DFT results

Task: estimate the DFT-PBEsol result for Ti$_{2}$Ni$_{5}$ [R-3m, no. 166].
Answer: magnetic moment 0.29 μB per atom

Q: What does r²SCAN+SOC give for CeAg3As2 [P-3m1]?
A: The magnetic moment is 0.16 μB per atom.

Task: estimate the DFT-HSE06 result for Rb$_{3}$ErV$_{2}$O$_{8}$ [P-3m1, no. 164] (+2.4% isotropic strain within the (11-20) plane) (remark: not the ground state).
Answer: magnetic moment 0.21 μB per atom

Q: What does DFT-PBEsol give for PuIn$_{2}$ [P6/mmm, no. 191] (remark: not the ground state)?
A: The magnetic moment is 1.92 μB per atom.

Q: What does DFT-r2SCAN give for Cs2KTiF6 [Fm-3m] (-2.25% biaxial strain in the (111) plane)?
A: The magnetic moment is 0.10 μB per atom.

Task: estimate the DFT-r2SCAN result for MnPd$_{2}$Au [Fm-3m, no. 225].
Answer: magnetic moment 1.18 μB per atom

Task: estimate the SCAN result for CsCoCl3 [P63/mmc].
Answer: magnetic moment 0.60 μB per atom

Task: estimate the PBEsol+SOC result for CrNi$_{6}$Bi [P4/mmm, no. 123].
Answer: magnetic moment 0.31 μB per atom

Q: What does rVV10 give for VMoS3Se [P3m1]?
A: The magnetic moment is 0.14 μB per atom.

Q: What does DFT-HSE06 give for MoMnBr$_{5}$ [C2/c, no. 15]?
A: The magnetic moment is 0.29 μB per atom.

Q: What does r²SCAN-L give for Co$_{6}$PdRu [Pmm2, no. 25]?
A: The magnetic moment is 1.36 μB per atom.

Task: estimate the DFT-PBEsol result for TaNb$_{2}$MoCo$_{8}$ [P3m1, no. 156] (under 10 GPa) (remark: doubtful).
Answer: magnetic moment 0.06 μB per atom